{"formula": "AuCl6CuK2", "sg": "P21, No. 4", "xc": "r2SCAN+rVV10", "E_form [eV atom⁻¹]": -1.29}
{"formula": "I6LaRbSr", "sg": "P312, No. 149", "xc": "r2SCAN+rVV10", "E_form [eV atom⁻¹]": -1.78}
{"formula": "Al2CoSiTh", "sg": "I4mm, No. 107", "xc": "r2SCAN meta-GGA", "E_form [eV atom⁻¹]": -0.61}
{"formula": "Mg2CoNi3", "sg": "P63/mmc", "case": "no spin", "xc": "r2SCAN meta-GGA", "E_form [eV atom⁻¹]": -0.04}
{"formula": "NaSe", "sg": "Amm2", "xc": "r2SCAN meta-GGA", "E_form [eV atom⁻¹]": -0.98, "measured": "NaSe (P-62m): formation enthalpy -194.2 kJ/mol"}
{"formula": "GaPO4", "sg": "C2", "xc": "DFT (PBE)", "E_form [eV atom⁻¹]": -1.98, "measured": "GaPO4 (trigonal, P3121): formation enthalpy -1413 kJ/mol"}
{"formula": "CrO3V", "sg": "C2/c, No. 15", "xc": "DFT (PBE)", "E_form [eV atom⁻¹]": -2.00}
{"formula": "Cr2CsF5", "sg": "P-62m, No. 189", "xc": "r2SCAN+U", "E_form [eV atom⁻¹]": -2.71}
{"formula": "LaMgTl", "sg": "P63mc", "xc": "DFT (PBE)", "E_form [eV atom⁻¹]": -0.35}
{"formula": "IrLa4Pt3", "sg": "Pmm2, No. 25", "xc": "r2SCAN meta-GGA", "E_form [eV atom⁻¹]": -1.15}
{"formula": "Li2Se2Sn", "sg": "P-3m1, No. 164", "xc": "HSEsol", "E_form [eV atom⁻¹]": -0.95}
{"formula": "HMgPSr", "sg": "P4/nmm, No. 129", "xc": "r2SCAN meta-GGA", "E_form [eV atom⁻¹]": -0.95}
{"formula": "Cu2Ni3O8", "sg": "R-3m", "xc": "r2SCAN+U", "E_form [eV atom⁻¹]": -0.72}
{"formula": "aluminum orthotantalate", "sg": "I41md, No. 109", "xc": "DFT (PBE)", "E_form [eV atom⁻¹]": -2.87}
{"formula": "MgMnAl2O6", "sg": "R3", "xc": "r2SCAN meta-GGA", "E_form [eV atom⁻¹]": -2.85}
{"formula": "NaCu4As2", "sg": "P-3m1", "xc": "r2SCAN meta-GGA", "E_form [eV atom⁻¹]": -0.16}